[r2SCAN and HSE06] monoclinic Ba2PrRuO6 in C2/m, no. 12: clamped-ion dielectric permittivity ε(∞) = 5.04, lattice contribution to the static dielectric constant = 22.4, index of refraction = 2.25, n_max − n_min = 0.012, normal-incidence reflectivity from ε_∞ = 0.147, electronic polarizability = 21.3 Å³ per formula unit